* Mg3Zn3S4Se2 (space group P3m1): r2SCAN50 calculated electronic band gap 5.72 eV
* alpha-O (space group C2/m), at 4.5 GPa: r2SCAN+D3(BJ) conduction-band effective mass 1.55 m₀